Within ωB97X-D3(BJ), gaseous Mg(SH) (name: (sulfanyl)magnesium) is found to have a distance between the magnesium and sulfur atoms of 2.307 Å. gaseous Mg(SH)2⁻ (doublet, anion of: bis(sulfanyl)magnesium) was studied in ωB97X-D3(BJ), where its Mg–S interatomic distance (central atom to ligand) equals 2.395 Å and its θ_S-Mg-S equals 114 deg.